Task: estimate the HSE06 result for magnesium orthostannate [Pnma, #62].
Answer: net magnetization 0.00 μB/atom

Task: estimate the r²SCAN result for Os$_{2}$FeMn [Cmcm, #63].
Answer: net magnetization 0.02 μB/atom

Task: estimate the HSE06 result for Mg2AlGeAs3Te [P21].
Answer: net magnetization 0.00 μB/atom

Task: estimate the r²SCAN result for Cu$_{2}$SiS$_{3}$ [Cmc2$_{1}$, #36].
Answer: net magnetization 0.00 μB/atom

Q: What does r²SCAN give for Ag8Mn7PoF48 [P1]?
A: The net magnetization is 0.00 μB/atom.

Q: What does r²SCAN give for Pt4Zn11Al [P4/mmm]?
A: The net magnetization is 0.00 μB/atom.

Q: What does r²SCAN give for SnIn$_{2}$B$_{6}$O$_{12}$ [R$\bar{3}$, #148]?
A: The net magnetization is 0.00 μB/atom.

Task: estimate the r²SCAN result for Sn$_{25}$Pd$_{27}$Zr$_{26}$ [R3, #146] (remark: the magnetic order is undecided).
Answer: net magnetization 0.03 μB/atom

Task: estimate the r²SCAN result for Y$_{9}$C$_{3}$O$_{2}$NF$_{6}$ [P1, #1].
Answer: net magnetization 0.00 μB/atom

Q: What does r2SCAN+rVV10 give for In5Te6 [C2/m]?
A: The net magnetization is 0.00 μB/atom.

Task: estimate the r²SCAN result for TiSi$_{3}$C$_{4}$ [R3m, #160].
Answer: net magnetization 0.00 μB/atom

Task: estimate the r²SCAN result for Ga$_{2}$AuMg [P$\bar{3}$m1, #164].
Answer: net magnetization 0.00 μB/atom